- carbon monoxide (Pnma, no. 62), under an applied pressure of 0.5 GPa: r2SCAN+D3(BJ) volume per atom 18.0 Å³/atom
- FeIr2Ge (Fm-3m, no. 225): GGA-PBEsol volume per atom 13.6 Å³/atom
- Hf3AuN (Pm-3m, no. 221): GGA-PBEsol volume per atom 16.5 Å³/atom
- Nb3Co2Rh (Cm), at 12 GPa: r²SCAN volume per atom 13.8 Å³/atom
- CaGeTe2 (Fd-3m, no. 227): PET-OMAD-S (machine-learned potential) volume per atom 28.9 Å³/atom
- Cs2Hg2Br2I3Cl (Pm, no. 6), -0.8% [001] uniaxial strain: r²SCAN volume per atom 45.2 Å³/atom
- BaPd2Sb2 (I4/mmm, no. 139): LDA volume per atom 23.9 Å³/atom
- TiPtS4 (I4_1md, no. 109): PET-MAD-S 1.6 (machine-learned potential) volume per atom 19.0 Å³/atom